DFT results

Q: What does HSE06+D3 give for a 2D sheet of InGa2Te2Se (Cm) (1L nanosheet)?
A: The electron affinity χ is 3.41 eV.

Task: estimate the DFT (PBEsol) result for the Mo_Se× defect (next to 2 Mo and 1 W) in a sheet of tungsten molybdenum selenide WMo2Se6 (supercell size: 27 atoms) (remark: doubtful).
Answer: electron affinity χ 3.99 eV